DFT results

initially bare bixbyite In2O3(111), after replacing 6.8 O per nm² by 2 Cl each, reaction O(surface) + Cl2(g) → 2 Cl(surface) + 1/2 O2(g), 1.78 nm² cell; rev-vdW-DF2//r²SCAN+rVV10 (remark: not checked against measurements; a rebuilt layer, which a real surface needn't reach); cumulative average reaction energy up to this coverage, starting from zero: -0.77 eV
platinum (111) surface with adsorbed CH, 1.29 nm² cell; rev-vdW-DF2 (remark: lies above a mixture of thinner and denser layers in rev-vdW-DF2); mean formation energy per adsorbate at 13.2 per nm², against CH4(g) and H2(g): 1.52 eV
the second intermediate in the aqueous cleavage of the Si-N bond of SiF3-N(SiH3)2 (a cluster model of silicon nitride) by HF with HCl, 3 further explicit waters, etchant at 1 mol/L, its parts already together, associative path; at this point: adduct; B3LYP-D4/C-PCM; silicon–nitrogen separation along the bond to the leaving group: 1.944 Å
SiHCH2CHCH2/δ-Ni2Si(100) (Ni-terminated, axes b < a < c); optB88-vdW//rev-vdW-DF2 (remark: the same calculation in rev-vdW-DF2 missed its lab check); energy of formation from CH4(g), SiH4(g) and H2(g): 1.12 eV
GaAs in F-43m, P on Ga's site at the As core of the 90° Shockley partial, Burgers vector 1/6⟨112⟩, line along ⟨110⟩, glide plane (111), core structure: glide set, with the double-period reconstruction, one defect per 16.0 Å of line; dielectric-dependent r²SCAN hybrid on r²SCAN geometries (remark: the same calculation in r2SCAN missed its lab check in Si; the core shifts or is rebuilt, so it depends on the defects' spacing; includes the potential of a charged line, which depends on the cell); binding energy to the dislocation (positive = attractive) for a mid-gap Fermi level, charge state -1 at the core and +2 in the bulk: 1.27 eV
reaction Ti(NH3)(Cp)* → Ti(NH3)* + (Cp)* on N/Ti-terminated TiN(100); harmonic transition-state theory on RPBE//rev-vdW-DF2; log10 of the forward rate coefficient in s⁻¹ at 200 °C: -5.8; log10 of the forward rate coefficient in s⁻¹ at 300 °C: -2.4; log10 of the forward rate coefficient in s⁻¹ at 400 °C: 0.0; 300 °C reverse rate constant per site at unit coverages, log10(k/s⁻¹): 11.4
O-transfer step from adsorbed CH3C(O)2N to the Cu(111) surface, CH3C(O)2N* → CH3C(O)N* + O*; rev-vdW-DF2; C-O separation at the saddle point for the dissociating bond: 1.72 Å; absolute value of the transition-state imaginary frequency, frozen slab: 337 1/cm; transition-state net Bader charge of the adsorbate: -1.84 e; zero-point energy correction to the forward activation energy: -0.03 eV
low quartz (silicon dioxide), V_Si–V_O center, net spin 0 μB at charge +2 and 1 μB at charge +1, in a metastable form at charge +2; HSE (remark: a lower electronic state was found; it has rearranged away from the named sites; one charge is never the lowest (negative U); an unsure charge correction; one vibration describes it poorly; such values missed their lab check); 1D effective phonon energy ħΩ, charge +2, +2/+1 CCD: 48 meV; Huang–Rhys factor S for relaxation in charge state +1 from the geometry of charge state +2: 110; 1D effective phonon energy ħΩ, charge +1, +2/+1 CCD: 35 meV
1,3-dimethylimidazol-2-ylidene adsorbed on Ru(0001), with a quarter layer of O in hcp hollows (2×2), coverage 0.99 per nm², intact; r²SCAN+rVV10 (remark: a bond of the surface opens); Bader net charge on the adsorbed molecule or its fragments: 0.76 e; work function shift upon adsorption: -1.67 eV
hydroxylated anatase TiO2(001), with 4.7 terminal OH per nm², etch step HBr(g) → Br (on 1 Ti) + H (on 1 O) (HBr splitting its H-Br bond, starting over Ti and O), 1.28 nm² cell; r²SCAN+rVV10 (remark: not checked against measurements); intrinsic barrier from the adsorbed state: 0.14 eV; TS energy relative to separated reactants: -0.14 eV; E_b,rev: 0.40 eV; max_(i<j) (E_j − E_i) along the reaction path: 0.14 eV
gaseous SO2Br2⁻, doublet, anion of: dibromodioxosulfur; ωB97X-D3(BJ); S–O distance (center to ligand): 1.440 Å; S–Br distance (center to ligand): 2.528 Å; ∠Br–S–Br: 118 deg; angle subtended at S by Br and O: 106 deg; ∠O–S–O: 117 deg
F⁻-mediated splitting of InF2(H2O)-OIn(OH)2(H2O) (In2O3 model cluster) at its In–O bond under aqueous conditions, 3 further explicit waters, etchant at 1 mol/L, a path on which the metal first binds the new group; LC-ωPBE-D3(BJ)/SMD//B3LYP-D4 (remark: this method missed its lab check; the change with temperature is unreliable; the metal has fewer neighbors than in many solids, so may react far more easily than its film; the metal may hold too few waters; ωB97M-V's barriers on metals are below measured ones; forms with a further bridge, which can be much lower, were left out); log10 k (Eyring, per bond, k in s⁻¹, 80 °C, 1 M etchant): 5.1
junction of two Si-terminated CaF2-type CoSi2(111) electrodes separated by a layer of C with an areal density of 3.3 atoms nm⁻², listed from the bottom up, close-packed rows parallel, the two leads aligned; r²SCAN (remark: this method missed its lab check; an idealized interface; a lower structure may exist); work of separation W_sep at the weakest plane: 3.26 J m⁻²
amorphous In-Ga-Zn-O (In:Ga:Zn = 4:2:3), Ga atom (bonded to 4 O; 3.46 Å from the defect) at an O vacancy (charge 0; the missing O was bonded to 1 In, 1 Ga and 1 Zn; nearest metals In at 1.4 Å, Zn at 1.9 Å, Zn at 2.7 Å, Ga at 3.1 Å and In at 3.4 Å); HSE06 on r²SCAN geometries (remark: such values missed their lab check; a learned potential made the glass); ⁷¹Ga quadrupole coupling C_Q (eQV_zz/h): 16.2 MHz
gaseous AlCl2(O2CH); PBE0-D3(BJ); dipole moment: 3.22 D; energy of the highest occupied molecular orbital: -9.21 eV; calculated frontier orbital energy gap: 7.51 eV; zero-point vibrational energy (ZPVE): 74.4 kJ/mol; S⦵(298 K): 347 J/(mol K); harmonic frequency of the mode with the highest IR intensity: 1604 1/cm
homogeneous gas reaction in which Co(CO)3 oxidatively adds SiH4 to afford CoH(SiH3)(CO)3; collision-limit rate theory on PW6B95-D3(BJ)//ωB97X-D3(BJ) (remark: the same calculation in ωB97M-V missed its lab check on rates; no saddle was found, and the real rate may be far lower; one step's saddle wasn't found in DFT; may be far slower at low pressure; the bond is only partly broken in the product); log10 k_∞ at 100 °C (upper limit, k_∞ in cm³ molecule⁻¹ s⁻¹): -9.4; log10 k_∞ at 200 °C (upper limit, k_∞ in cm³ molecule⁻¹ s⁻¹): -9.3; log10 k_∞ at 300 °C (upper limit, k_∞ in cm³ molecule⁻¹ s⁻¹): -9.4; log10 k_∞ at 400 °C (upper limit, k_∞ in cm³ molecule⁻¹ s⁻¹): -9.5
oxygen interstitial (O_i) in a-InGaZnO4 quenched at a rate of 270 K/ps, at a site where it rests at charge 0 as a peroxide ion, with O bonded to Ga at 1.90 Å, Ga at 2.04 Å, and O bonded to In at 2.31 Å, Zn at 2.31 Å, In at 2.63 Å; HISS (remark: a learned potential made the glass; not checked against measurements, and a related check on crystals missed; one site in one model); trap depth E_c − E_t (2-/0): 1.35 eV; trap level E_t − E_v (2-/0): 2.01 eV
a free-standing (010) film of 8 cation layers cut from polar orthorhombic (Pca21) HfO2, polar axis c, with 2 H2O taken up on each face per 26 Å² cell; r²SCAN+rVV10 (remark: not checked against measurements); surface excess stress parallel to the cell edge of length 5.04 Å (positive values indicate tension): -1.32 N/m; tension-positive surface stress at right angles to the cell's 5.04 Å side: -1.65 N/m; shear surface stress abs(f_12) (axis 1 along the 5.04 Å lattice vector): 0.00 N/m
free-standing ZrO2 slab (parent phase: monoclinic P21/c, orientation: (010), cation layers: 6), bare; PBEsol on r²SCAN+rVV10 geometries (remark: not checked against measurements); γ_surf (mean of both faces): 1.33 J m⁻²; energy above the bulk monoclinic (P21/c) polymorph: 371.0 meV per cation; size of the vacuum-level shift from one face to the other: 0.00 eV
BN in F-43m, Hf on B's site, with the pure elements as reservoirs; HSE (remark: a hybrid suits this metal reservoir poorly; not checked against measurements); formation energy (E_F = E_g/2): 8.36 eV; thermodynamically stable charge state at E_F = E_VBM + E_g/2: 1 e; formation energy at the VBM for charge state +1: 5.46 eV; formation energy at the VBM for charge state 0: 10.57 eV
Si vacancy with added 2 H near the interface of Si3N4 on Si(001), 3.8 Å into the Si from interface 1; HISS (remark: one site in one model; not checked against measurements); total binding energy with respect to 2 isolated H atoms (positive = stable), with the charge state held at +1: 6.27 eV
perovskite compound BaZrO3, (110) film at -2% biaxial strain, space group Imma, pseudocubic axes a ≤ b, single domain at 0 K and fixed strain; r²SCAN+rVV10 with PBEsol's Born charges and ε∞ (remark: not checked against measurements); lowest principal static k-value: 32.6; middle eigenvalue of ε_static: 42.0; maximum static dielectric eigenvalue ε_max: 43.3
the gas-phase reaction MoCl5 + SiH(OSiH3)3 → Mo(Si(OSiH3)3)Cl4 + HCl, second reactant: a molecular model of a hydride; surface modeled: silica; r²SCAN-D4//ωB97X-D3(BJ) (remark: not checked against measurements; the new group bends back onto the metal, which a surface may not allow); Δ_rH(298 K): 44.8 kJ/mol
the aqueous cleavage of the Zr-O bond of Zr(OH)3-OSi(OH)3 (a cluster model of a silicate of Zr) by HCl, 3 further explicit waters, etchant at 1 mol/L, its parts already together, a path on which the metal first binds the new group; LC-ωPBE-D3(BJ)/SMD//B3LYP-D4 (remark: this method missed its lab check; includes the metal's uptake of water; the metal may hold too few waters; forms with a further bridge, which can be much lower, were left out); ΔG of the reactant complex vs. separated reactants (25 °C): -73.7 kJ/mol; free energy of the Zr–Cl bond-forming transition state TS1 relative to the isolated reactants at 25 °C: -35.6 kJ/mol; relative free energy ΔG of IM1 at 25 °C (bond still intact, new ligand other than water at the metal centre, separated reactants taken as zero): -69.9 kJ/mol; TS2 free energy referenced to the free reactants (H-transfer step, T = 25 °C): -34.7 kJ/mol; relative Gibbs energy ΔG of INT2 (bond uncleaved, incoming non-water group bound to the metal, 25 °C, separated reactants as zero): -31.3 kJ/mol; relative free energy of the product complex (PC) at 25 °C, with the sum of the isolated reactants set to zero: -45.4 kJ/mol
second transition state in the aqueous cleavage of the Si-N bond of Si(OH)3-NH2 (a cluster model of silicon nitride) by F⁻ with NH4⁺, 3 further explicit waters, etchant at 1 mol/L, its parts already together, associative path; at this point: Si-N breaks; B3LYP-D4/C-PCM; silicon–nitrogen separation along the bond to the leaving group: 2.705 Å; imaginary-mode frequency ν_i (magnitude): 102 1/cm
amorphous SiO2 sandwiched between TiN(001) electrodes with 1.7 additional O atoms/nm², O vacancy (3.8 Å into the amorphous SiO2 from the electrode's outer plane; nearest its centre are Si at 1.3 Å, Si at 1.4 Å and O at 2.3 Å) in a stack; PBEsol on r²SCAN geometries (remark: atoms' shifts narrowly missed their lab check; one small model of the interface); defect-induced initial-state O 1s core-level shift for one atom 4.2 Å from the defect center: 0.03 eV; defect-induced initial-state Ti 2p core-level shift for one atom 4.2 Å from the defect center: 0.01 eV; defect-induced initial-state O 1s core-level shift for one atom 4.3 Å from the defect center: 0.01 eV
gas-phase dissociation GeCl3(OEt)⁺ → GeCl2(OEt)⁺ + Cl; ωB97M-V//ωB97X-D3(BJ) (remark: not checked against measurements; the ion is at best metastable); dissociation energy D_0: 1.73 eV
the aqueous reaction SiF3(OSiH3) + H3PO4 → SiF3(OP(O)(OH)2) + SiH3(OH), undissociated molecules at 1 mol/L in pure water, no explicit solvent; LC-ωPBE-D3(BJ)/SMD//B3LYP-D4 (remark: checked against only a few measurements); Gibbs free energy change for the reaction at 25 °C: 26.6 kJ/mol
CH3NC(CH3)NCH2 on the Al/Sc-terminated (111) surface of Al3Sc; rev-vdW-DF2; shortest C-Al distance (adsorbate C, surface Al): 2.15 Å; shortest C-Sc distance (adsorbate C, surface Sc): 2.49 Å; shortest N-Al distance (adsorbate N, surface Al): 2.01 Å; shortest N-Sc distance (adsorbate N, surface Sc): 2.21 Å; d_max(C-N) within the adsorbate: 1.47 Å; adsorbate C–C bond length: 1.50 Å
cyclo[CH(SiCl3)CHCHCHCH]* → C5H5* + SiCl3* on the Si-terminated PtSi(011) surface (b < a < c); RPBE//rev-vdW-DF2 (remark: only an estimate, as no saddle converged); forward barrier E_a,fwd, referenced to the adsorbed reactant: 2.38 eV; transition-state energy relative to the gas-phase reactant: 1.45 eV
gas-phase addition of HCl to MoO2I2 to form MoO(OH)ClI2; ωB97M-V//ωB97X-D3(BJ); Eckart tunneling correction factor for the highest transition state at 100 °C: 2; Eckart tunneling correction factor for the highest transition state at 200 °C: 1.5; Eckart tunneling correction factor for the highest transition state at 300 °C: 1.3; Eckart tunneling correction factor for the highest transition state at 400 °C: 1.2
gas-phase dissociative electron attachment e⁻ + ZnMe(dmp) → ZnMe⁻ + dmp, dmp: 3-dimethylaminopropyl; ωB97M-V//ωB97X-D3(BJ) (remark: not checked against measurements); thermochemical threshold at 0 K: 2.53 eV